Computed values

FrCdCl₃ (Pm-3m), point defect V_Cd⁰, periodic cell with 40 atoms by LC-ωPBE (remark: doubtful) -> net μ_spin per cell 2 Bohr magnetons
Cu₂SnSeTe₂ (Cmc2₁) by WC -> average DOS within approximately ±0.4 eV of the Fermi level 0.330 states/eV per atom
(111)-oriented Cu₃Sn surface (Pm-3m), 11.0 Å thick by r2SCAN meta-GGA (remark: doubtful) -> average DOS within approximately ±0.2 eV of the Fermi level 0.325 states/eV per atom
BaGa4O7 (P63/m) by MACE-MPA-0 (machine-learned potential) -> modulus of rigidity (Hill average) 59.78 GPa, VRH Young's modulus 154.8 GPa, C11 207.2 GPa, C12 100.5 GPa, C13 68.98 GPa, C33 239.8 GPa
ScTi₂VO₆ (R3) by OFR2 -> average DOS within approximately ±0.4 eV of the Fermi level 0.390 states/eV per atom, spin polarisation near the Fermi level -41.35 %, largest on-site spin moment 2.152 Bohr magnetons
Ta₂Nb₃Ge (Cmmm) by DFT-LDA -> average DOS within approximately ±0.4 eV of the Fermi level 0.896 states/eV per atom
BaMg2AuAg (I4mm) by r2SCAN meta-GGA -> average DOS within approximately ±0.4 eV of the Fermi level 0.496 states/eV per atom
MnHgC₄N₄Se₄ (I-4) by N12 -> largest on-site spin moment 4.166 Bohr magnetons
(11-20)-oriented HfZr₂TiN₄ surface (P3m1), 7.7 Å thick by DFT (PBEsol) -> average DOS within approximately ±0.2 eV of the Fermi level 0.585 states/eV per atom
Cu₂HfSe₂S (P2₁/m) by r2SCAN meta-GGA -> lowest photon energy hν with α ≥ 10 μm⁻¹ 1.907 eV, optical reflectance for 589 nm light 37.84 %, n(589 nm) 4.007, imaginary refractive index (589 nm) 0.845, n(193 nm) 2.180, imaginary refractive index (193 nm) 1.569
(100)-oriented KMnF₃ surface (P2₁/m), 8.8 Å thick by r2SCAN meta-GGA (remark: not the ground state) -> ionisation energy 4.26 eV
Mg5Al9 (R-3m), neutral Al vacancy (site 3 of 3), 56-atom cell, Mg-rich by PET-OMat-S (machine-learned potential) -> E_form 0.55 eV
(11-20)-oriented In₄N₃As surface (P3m1), 5.5 Å thick by HSE06 hybrid DFT -> electron affinity χ 4.46 eV
Cu₂MnSiS₄ (Pmn2₁), point defect V_Mn⁰, periodic cell with 32 atoms by HSE06 hybrid DFT -> calculated largest gap near E_F 2.095 eV, calculated HOMO-LUMO gap 0.000 eV, net μ_spin per cell 13 Bohr magnetons, largest on-site spin moment 4.448 Bohr magnetons
Ta2Mo3S5Se5 (Cm), sheet, 2 layers by rVV10 (remark: doubtful) -> work function 5.65 eV
AgTlSnF6 (P312), neutral Tl interstitial, 27-atom cell by mBJ -> net μ_spin per cell 1 Bohr magnetons, largest on-site spin moment 0.132 Bohr magnetons
Hf2GeAs3 (P-4m2), neutral As vacancy (5-fold site), 24-atom cell by vdW-DF3-opt1 -> average DOS within approximately ±0.4 eV of the Fermi level 0.320 states/eV per atom
TaPt₁₂Al₃ (P4/mmm), point defect V_Al⁰ (site 2 of 2), periodic cell with 32 atoms by DFT (PBEsol) -> average DOS within approximately ±0.4 eV of the Fermi level 0.551 states/eV per atom
TiTaGe (P31m), point defect V_Ti⁰, 27-atom supercell, referenced to the pure elements by PET-OMAD-S (machine-learned potential) -> E_form 2.06 eV
RbScS2 (R-3m), (11-20) surface, 7.6 Å film by DFT-LDA -> surface energy 0.63 J/m2
(11-20)-oriented SrAuAg surface (P-6m2), 7.1 Å thick by HSE06 hybrid DFT -> average DOS within approximately ±0.2 eV of the Fermi level 0.245 states/eV per atom
trigonal Se, point defect Mn_Se, with 3.7% manganese by rVV10 (remark: doubtful: the moment doesn't fit the electron count, so bands are partly filled on this k-mesh) -> net μ_spin per cell 3.22 Bohr magnetons, largest on-site spin moment 3.074 Bohr magnetons
LaYAgZn (F-43m), (110) surface, 12.9 Å film by DFT-LDA -> work function 3.36 eV
AgCuAl₄ (P3m1) by SevenNet-l3i5 (machine-learned potential) -> C44 25.71 GPa, isotropic Poisson ratio (VRH) 0.372, longitudinal wave velocity of the polycrystalline aggregate 4.987 km s⁻¹, polycrystalline transverse sound velocity 2.255 km s⁻¹, Debye temperature derived from elastic moduli 302.3 K